Simulation summary

ScHfIrPd in F4̄3m, cubic, (110) facet, slab thickness = 9.2 Å; r²SCAN+SOC; work function: 3.9 eV
Sc₂N, (001) slab, around 7 Å in thickness; GGA-PBEsol; work function: 2.9 eV
Ca2AlF8, (100) film, about 13 Å thick (on the ordered crystal's own axes), with Mg for the outermost Ca; HISS; work function: 10.6 eV
VNi₆Ge₆ in P6/mmm, hexagonal, (101̄1) facet, slab thickness = 3.8 Å; r²SCAN+rVV10; work function: 4.7 eV
LaPtGe₂ in Cmcm, orthorhombic, (001) facet, slab thickness = 11.0 Å; r²SCAN+SOC; work function: 3.9 eV
La3Te2S in P-3m1, (10-10) surface, 11.2 Å film; TASK; work function: 2.7 eV
Ag2Cu in P4/nmm, (100) surface, 9.9 Å film; r²SCAN; work function: 4.1 eV
VSnS₂Se₂ in P2/m, monoclinic, atomically thin sheet, 2L; vdW-DF-C09; work function: 5.7 eV
Pt₇Ni₂, (112̄0) slab, approximately 7 Å thick, {211} in cubic notation, with gold replacing the outermost platinum; DFT-LDA; work function: 5.6 eV
RhCo₄ in I4/mmm, tetragonal, (110) facet, slab thickness = 3.6 Å; r²SCAN; work function: 4.6 eV
TaNbMoCr in F4̄3m, cubic, (110) facet, slab thickness = 8.9 Å; rMS-RPBEl; work function: 4.4 eV
TiRhZn in P3̄m1, trigonal, (112̄0) facet, slab thickness = 8.7 Å; optPBE-vdW; work function: 4.4 eV
TiIrCuAl in F4̄3m, cubic, (110) facet, slab thickness = 10.7 Å; HISS+SOC; work function: 4.4 eV
MoNiCu₂ in P4mm, tetragonal, (110) facet, slab thickness = 9.1 Å; GGA-PBEsol; work function: 4.5 eV
FeCo₃Ga₂ in P4/mmm, tetragonal, (110) facet, slab thickness = 8.0 Å; SCAN+rVV10 (remark: doubtful); work function: 4.9 eV
Y4Al2O, (100) film, about 11 Å thick (on the ordered crystal's own axes), with In for the outermost Y; HSE12s (remark: doubtful: this k-mesh is coarse for a metal); work function: 3.4 eV